First-principles data

Cd7S4Se3 (R3m), neutral S vacancy (site 3 of 4), 42-atom cell / PBEsol / computed widest gap near the Fermi level: 0.800 eV / computed gap between filled and empty levels: 0.800 eV
(100) tetragonal Fe-Co-Ni compound FeCo₅Ni₂ surface (I4/mmm), 5.2 Å film / EAM (force field) / surface energy: 1.98 J/m2
tetragonal Sc-Cr-Pd compound ScCr₂Pd₉ (P4/mmm), neutral Pd antisite on the Sc site, 48-atom cell, from the pure elements / PBEsol (remark: not the ground state) / formation energy: 3.51 eV
(111) cubic W-Ir compound WIr₃ surface (Pm3̄m), 4.5 Å film / r2SCAN / mean distance to the nearest neighbour: 2.566 Å / distance between the film's outermost nuclei: 2.123 Å / shortest distance between two atoms: 2.566 Å
monoclinic InGeS₃ (C2/m), sheet, 1 layer / HSE06+D3(BJ) (remark: doubtful: it includes the strain energy of another functional's geometry) / formation energy: -0.50 eV/atom
trigonal Ru-Ir-Ni compound Ru₄IrNi₂ (P3m1), Mn substituting for Ni (site 4 of 4), 25% Mn / PBEsol / lattice constant a: 2.662 Å / lattice constant c: 29.02 Å / mean distance from the doped site to its 12 nearest neighbours: 2.578 Å / change in volume per atom: -0.142 %
CsHg2TlTe2Se2 (C2) / PET-MAD-S 1.6+D3(BJ) (machine-learned potential) / bulk modulus: 14 GPa
orthorhombic Sc₅PS₄ (Immm) / r2SCAN / density of states within about 0.4 eV of the Fermi level: 0.475 states/eV per atom
orthorhombic barium silicide (Ba₂Si₃) (Cmcm) / PET-OMat-S (machine-learned potential) / highest zone-centre vibration of the computed cell: 417.4 cm⁻¹
rhombohedral palladium carbide (Pd₃C) (R3̄c) / HSE06 / volume: 13.0 Å³/atom
hexagonal magnesium silicide (Mg₂Si) (P6̄2m), (101̄0) surface plane, 18.2 Å film / PBEsol / work function: 3.72 eV
monoclinic ruthenium monophosphide (RuP) (C2/m) / PBEsol+DMFT / largest lasting moment of a d shell in the paramagnet: 0.052 μB / largest instantaneous moment of a d shell: 1.457 μB / mass enhancement of the quasiparticles: 1.118
Pd3Sn (I4/mmm), (100) surface, 8.1 Å film / HSE06 / density of states within about 0.2 eV of the Fermi level: 0.332 states/eV per atom
Cu2CdGeSTe3 (Cm), (010) surface, 8.4 Å film / PBEsol / surface energy: 0.45 J/m2
tetragonal barium magnesium silver silicide (BaMg₂AgSi) (I4mm) / PET-OMat-S (machine-learned potential) / formation energy: -0.28 eV/atom
monoclinic yttrium iron fluoride (YFeF₆) (C2/m) / HSE06 / computed band gap: 5.02 eV